First-principles data

aqueous oxidation of the Si-H bond of Si(SiH3)3-H (a cluster model of silicon) by H2O2 with HCl, 3 further explicit waters, etchant at 1 mol/L, its parts already together, one-step oxidation; ωB97M-V/SMD//B3LYP-D4 (remark: this method missed its lab check; probably too high, as this functional overestimates saddles with a long O-O bond); electronic energy of the transition state relative to the separated reactants (Si-O forms, H-O forms, Si-H breaks, O-O breaks and H transfer): 94.6 kJ/mol
CuAu-ordered GaAlAs2 [P-4m2], B on Ga's site, an ordered alloy; DFT (r2SCAN); boron Bader net charge at a total defect charge of 0: 0.27 e